Calculated properties

Within rev-vdW-DF2, an ordered monolayer of the alkyne C6H10 (R-C≡CH → RCC* + ½ H2, R = butyl) on bare Cu(100) surface (3.94 molecules per square nanometre, with 1 in the computational cell) is found to have a number of gauche bonds in the tails of 0 per cell, a mean number of bonds to the surface of 6 per molecule and a mean bond length from the molecule's C to the surface's Cu of 2.13 Å.